DFT results

r²SCAN gives the (11-20) face of Ca3BiO6 (space group R-3) (outermost layer O, subsurface O) a work function of 6.0 eV. r2SCAN+rVV10 with HSE06 band edges predicts that a missing sulfur atom (v_S) in PdGeS3 (space group C2/m) (site 4i at 0.42 0 0.71, in the growth that favours it most) has a formation energy with Fermi level at valence band top (charge 0) of 1.47 eV, a formation energy with Fermi level at valence band top (charge -1) of 3.20 eV and a formation energy with Fermi level at valence band top (charge -2) of 5.29 eV. r²SCAN gives the gallium–fluorine complex (Ga_Sn–F_O) in romarchite (SnO) a binding energy (positive if they attract) (F_O(+1) + Ga_Sn(-1) → F_O–Ga_Sn(0)) of 0.44 eV. HSE predicts that the (010) surface of SrCaLaBiO6 (space group Pc) (ending in O over O and SrO, from the bulk band edges) has an electron affinity of 3.0 eV. DD-RSH-CAM predicts that interstitial H in SrLa2O4 (space group Fd-3m) has a transition level above valence band (+1/-1) of 4.84 eV and a transition level below conduction band (+1/-1) of 1.75 eV. r2SCAN with HSE06 band edges predicts that a lanthanum-on-zirconium antisite (La_Zr) in La2Zr2O7 (space group C2/m) has an emission width at 300 K (electron capture at charge 0) of 0.75 eV. r2SCAN+rVV10 with HSE06 band edges gives a missing hydrogen atom (v_H) in C15H10CdO6 (space group P2/c) (site 4g at 0.47 0.07 0.1) a transition level above valence band (+1/0) of 0.18 eV and a transition level below conduction band (+1/0) of 3.13 eV. r2SCAN on a learned potential's paths gives Cu_i diffusion in NiCu3 (space group Pm-3m) (path: the easiest that leads in all three directions) a migration barrier in all three directions of 0.42 eV.